Computed values

MoNiGe in Imma; HSE06; average DOS within approximately ±0.2 eV of the Fermi level: 0.350 states/eV per atom
ZrLiSe2 in P-3m1, +0.75% uniaxial strain along [0001]; r2SCAN; average DOS within approximately ±0.2 eV of the Fermi level: 0.405 states/eV per atom; Fermi-surface average of v_F: 5.164 10⁵ m/s; strain-induced change in total energy: 0.306 meV per atom; uniaxial tensile stress (negative in compression): 0.639 GPa
ZrHfGe2Sb2 in P4mm, on the lattice of ZrNbGe2Sb2; BEEF-vdW; average DOS within approximately ±0.2 eV of the Fermi level: 0.343 states/eV per atom
Al4NiLaGe2 in R-3m; HSE12; average DOS within approximately ±0.2 eV of the Fermi level: 0.154 states/eV per atom
WNi2Ag in P4/mmm; HSE06; average DOS within approximately ±0.2 eV of the Fermi level: 0.389 states/eV per atom; Fermi-surface average of v_F: 6.259 10⁵ m/s
Si5C in P3m1, at 2 GPa; LDA; average DOS within approximately ±0.2 eV of the Fermi level: 0.147 states/eV per atom
IrHf3Zr2 in R-3m; rSCAN; average DOS within approximately ±0.2 eV of the Fermi level: 0.979 states/eV per atom
ScNi4Ga in Cmmm; optB86b-vdW; average DOS within approximately ±0.2 eV of the Fermi level: 0.611 states/eV per atom
Ta2Co in I4/mcm, -3% biaxial strain in the (001) plane, other dimensions held; HSE06; average DOS within approximately ±0.2 eV of the Fermi level: 0.588 states/eV per atom; strain-induced change in total energy: 53.78 meV per atom; half-trace of the in-plane stress tensor (compression negative): -20.16 GPa
Co3PtSi4 in R3; HSEsol; average DOS within approximately ±0.2 eV of the Fermi level: 0.319 states/eV per atom
hexagonal ZrO in P-62m, +5.4% shear strain between [0001] and [1-100]; r2SCAN+rVV10; average DOS within approximately ±0.2 eV of the Fermi level: 0.032 states/eV per atom; strain-induced change in total energy: 16.67 meV per atom; shear stress τ: 7.720 GPa
VRh3 in Pm-3m, +1.2% uniaxial strain along [001]; HISS; average DOS within approximately ±0.2 eV of the Fermi level: 0.357 states/eV per atom; Fermi-surface average of v_F: 6.838 10⁵ m/s; strain-induced change in total energy: 2.047 meV per atom; uniaxial tensile stress (negative in compression): 4.222 GPa